| crystal | symmetry | system | functional | remark | result |
|---|---|---|---|---|---|
| cadmium monosulfide | F-43m | sheared along [11-2] on (111), cell otherwise free to relax | r2SCAN | - | frequency of the softest non-translational phonon mode in a small supercell under 42% shear strain (negative values denote imaginary modes) 0.90 THz |
| ZnS | P63mc | wurtzite structure, in shear on (0001) along [1-100], other stresses relaxed | r2SCAN | - | frequency of the softest non-translational phonon mode in a small supercell under 28% shear strain (negative values denote imaginary modes) 0.69 THz |
| tantalum(IV) carbide | Fm-3m | under uniaxial tension along [110], all other stress components relaxed | r2SCAN | past the first instability in r2SCAN | lowest normal-mode frequency of a small supercell at tensile strain ε = 10% (centre-of-mass translations omitted, negative for an unstable mode) -1.57 THz; lowest normal-mode frequency of a small supercell at tensile strain ε = 12.5% (centre-of-mass translations omitted, negative for an unstable mode) -2.28 THz; lowest normal-mode frequency of a small supercell at tensile strain ε = 20% (centre-of-mass translations omitted, negative for an unstable mode) -3.06 THz; lowest normal-mode frequency of a small supercell at tensile strain ε = 30% (centre-of-mass translations omitted, negative for an unstable mode) -7.54 THz |
| Ti2AlC | P63/mmc | MAX-phase structure, in tension along [10-10], other stresses relaxed | r2SCAN | - | lowest normal-mode frequency of a small supercell at tensile strain ε = 10% (centre-of-mass translations omitted, negative for an unstable mode) 2.77 THz; lowest normal-mode frequency of a small supercell at tensile strain ε = 12.5% (centre-of-mass translations omitted, negative for an unstable mode) 2.16 THz |
| GaS | P63/mmc | β-GaS-type structure, in tension along [0001], other stresses relaxed | r2SCAN+rVV10 | the structure may change to another form before the highest stress | lowest normal-mode frequency of a small supercell at tensile strain ε = 6.2% (centre-of-mass translations omitted, negative for an unstable mode) 0.38 THz |
| RuSi | Pm-3m | under a constant hydrostatic pressure of 4 GPa, in tension along [111], other stresses relaxed, stress and strain counted from the hydrostatic state | r2SCAN | past the first instability in r2SCAN | lowest normal-mode frequency of a small supercell at tensile strain ε = 10% (centre-of-mass translations omitted, negative for an unstable mode) -2.15 THz; lowest normal-mode frequency of a small supercell at tensile strain ε = 17.5% (centre-of-mass translations omitted, negative for an unstable mode) -4.03 THz |
| aluminium nitride | F-43m | under uniaxial tension along [100], all other stress components relaxed | r2SCAN | past the first instability in r2SCAN | lowest normal-mode frequency of a small supercell at tensile strain ε = 22.5% (centre-of-mass translations omitted, negative for an unstable mode) 4.82 THz; lowest normal-mode frequency of a small supercell at tensile strain ε = 25% (centre-of-mass translations omitted, negative for an unstable mode) 4.58 THz; lowest normal-mode frequency of a small supercell at tensile strain ε = 40% (centre-of-mass translations omitted, negative for an unstable mode) -8.74 THz |
| scandium trialuminide | Pm-3m | L1₂, (001) plane, [110] shear direction, other stresses zero | r2SCAN | past the first instability in r2SCAN | frequency of the softest non-translational phonon mode in a small supercell under 24.5% shear strain (negative values denote imaginary modes) -1.77 THz |
| gallium(III) antimonide | F-43m | sheared along [11-2] on (111), cell otherwise free to relax | r2SCAN | - | frequency of the softest non-translational phonon mode in a small supercell under 24.5% shear strain (negative values denote imaginary modes) 1.32 THz |
| boron monoarsenide | F-43m | compression ∥ [100], all other σij = 0 | r2SCAN | - | frequency of the softest non-translational phonon mode in a small supercell under 20% compressive strain (negative values denote imaginary modes) 4.23 THz |
| potassium metatantalate | Pm-3m | cubic perovskite structure, stretched along [110] with the remaining stresses relaxed to zero | r2SCAN | run without spin, though a magnetic state lies lower at the highest stress; past the first instability in r2SCAN | lowest normal-mode frequency of a small supercell at tensile strain ε = 32.5% (centre-of-mass translations omitted, negative for an unstable mode) -19.52 THz |
| elemental ruthenium | Fm-3m | (110) equi-biaxial tensile straining with free Poisson relaxation perpendicular to the plane | r2SCAN | - | lowest phonon frequency at 2% biaxial strain (small-supercell wavevectors, translational modes excluded, negative if imaginary) 2.21 THz |
| indium monophosphide | P63mc | B4 structure, fully relaxed (pure) shear in the (0001)[2-1-10] system | r2SCAN | - | frequency of the softest non-translational phonon mode in a small supercell under 28% shear strain (negative values denote imaginary modes) 0.95 THz |